Calculated properties

## Hf3RhCo2Al3 [P-62m], (10-10) surface, 11.9 Å film
DFT-LDA results
density of states within about 0.2 eV of the Fermi level: 0.750 states/eV per atom

## monoclinic AuAgSn$_2$ (001) [P2$_1$/m], 7.0 Å film
HSE06 hybrid DFT results
density of states within about 0.2 eV of the Fermi level: 0.375 states/eV per atom

## TiCuAl2 [R-3m], (11-20) surface, 5.6 Å film
HISS results
density of states within about 0.2 eV of the Fermi level: 0.355 states/eV per atom

## tetragonal Zr$_5$AlPb$_2$ (101) [I4/mcm], 4.9 Å film
GGA-PBEsol results
density of states within about 0.2 eV of the Fermi level: 1.213 states/eV per atom

## MgZrSn, (001)-cut slab, about 8 Å thick (on the ordered crystal's own axes)
DFT-LDA results
density of states within about 0.2 eV of the Fermi level: 0.851 states/eV per atom

## orthorhombic Co$_5$NiGa$_6$ (010) [Cmmm], 6.0 Å film
HSE06 hybrid DFT results
density of states within about 0.2 eV of the Fermi level: 0.281 states/eV per atom
spin polarisation near the Fermi level: 8.18 %
largest spin moment on one atom: 1.743 μB

## trigonal Ir$_2$Co$_3$Ag [P3m1]
HSE06 hybrid DFT results
density of states within about 0.2 eV of the Fermi level: 0.389 states/eV per atom
spin polarisation near the Fermi level: -8.06 %
largest spin moment on one atom: 2.243 μB

## orthorhombic RhSn$_4$ (110) [Ccce], 5.5 Å film
r2SCAN meta-GGA results
density of states within about 0.2 eV of the Fermi level: 0.443 states/eV per atom

## tetragonal Y$_4$Al$_2$O [I4/mmm]
GGA-PBEsol results
density of states within about 0.2 eV of the Fermi level: 0.612 states/eV per atom
shear modulus (Hill average): 32.98 GPa
Young's modulus (Hill average): 85.85 GPa
elastic constant C11: 154.3 GPa
elastic constant C12: 43.32 GPa
elastic constant C13: 36.31 GPa

## monoclinic In$_2$Te (010) [C2/m], 10.9 Å film
r2SCAN meta-GGA results
density of states within about 0.2 eV of the Fermi level: 0.321 states/eV per atom

## monoclinic Ca$_3$YHf$_2$As$_6$ (010) [C2/m], 5.9 Å film
r2SCAN meta-GGA results
density of states within about 0.2 eV of the Fermi level: 0.442 states/eV per atom

## Zr3Ti3Ge2Si [P-62m]
HISS results
density of states within about 0.2 eV of the Fermi level: 0.422 states/eV per atom

## monoclinic Sc$_5$Co [C2/m]
GGA-PBEsol results
density of states within about 0.2 eV of the Fermi level: 1.303 states/eV per atom
shear modulus (Hill average): 35.79 GPa
Young's modulus (Hill average): 90.87 GPa
Poisson's ratio (Hill average): 0.270
longitudinal speed of sound in a polycrystal: 5.458 km/s
transverse speed of sound in a polycrystal: 3.066 km/s

## tetragonal TaCu$_5$ [P4/mmm]
optPBE-vdW results
density of states within about 0.2 eV of the Fermi level: 0.501 states/eV per atom

## monoclinic TaAu$_5$ (100) [C2/m], 6.0 Å film
vdW-DF3-opt1 results
density of states within about 0.2 eV of the Fermi level: 0.540 states/eV per atom

## BaPt2Zn2 [I4/mmm], (100) surface, 8.6 Å film
r2SCAN meta-GGA results
density of states within about 0.2 eV of the Fermi level: 0.410 states/eV per atom

## orthorhombic Ba$_3$Ga$_2$Ge$_2$ (010) [Immm], 5.0 Å film
HSE06 hybrid DFT results
density of states within about 0.2 eV of the Fermi level: 0.932 states/eV per atom

## hexagonal Pd$_3$Ag (0001) [P6$_3$/mmc], 4.6 Å film
vdW-DF-cx results
density of states within about 0.2 eV of the Fermi level: 1.447 states/eV per atom

## SrPdAl3 [I4mm]
optB86b-vdW results
density of states within about 0.2 eV of the Fermi level: 0.456 states/eV per atom

## SrPd$_5$Bi$_2$, (001)-cut slab, about 12 Å thick (on the ordered crystal's own axes)
SCAN+rVV10 results
density of states within about 0.2 eV of the Fermi level: 0.654 states/eV per atom

## Ta4CN3 [P-6m2], (11-20) surface, 5.9 Å film
r2SCAN meta-GGA results
remark: doubtful
density of states within about 0.2 eV of the Fermi level: 0.500 states/eV per atom

## HfTi2N2 [Immm]
GGA-PBEsol results
density of states within about 0.2 eV of the Fermi level: 0.385 states/eV per atom
shear modulus (Hill average): 141.8 GPa
Young's modulus (Hill average): 348.4 GPa
Poisson's ratio (Hill average): 0.229
longitudinal speed of sound in a polycrystal: 6.963 km/s
transverse speed of sound in a polycrystal: 4.131 km/s

## tetragonal V$_4$Co$_5$ (110) [I4/mmm], 10.7 Å film
GAM results
density of states within about 0.2 eV of the Fermi level: 1.345 states/eV per atom

## tetragonal SrRu$_2$SiP (100) [I4mm], 6.2 Å film
r2SCAN+D3(BJ)-ATM results
density of states within about 0.2 eV of the Fermi level: 0.683 states/eV per atom